Calculated properties

Compound  Symmetry  Theory  Result
HfTaN₃  R3c, #161  r2SCAN meta-GGA  energy of formation -1.52 eV/atom
TbTaC₂  R3̄m, #166  r2SCAN meta-GGA  density 11.40 g/cm³; energy above competing phases -35 meV/atom; states at Fermi level 0.15 per eV per atom
Ag₂CdGeTe₄  I4̄2m, #121  r2SCAN+rVV10  net moment 0.00 μB/atom
YV7O19  P63mc  an optimally tuned hybrid (PBE-based, with a spin-orbit correction)  computed excess of the least direct gap over the band gap, by the optimally tuned hybrid 0.00 eV